First-principles data

We ran r2SCAN on Pb at the Σ7 (321)[-111] symmetric tilt grain boundary in fcc Al (one solute atom per 1.19 nm²) (remark: this method missed its lab check) and found that its segregation energy from a substitutional site in bulk Al (negative if bound) (most stable site) is -1.17 eV.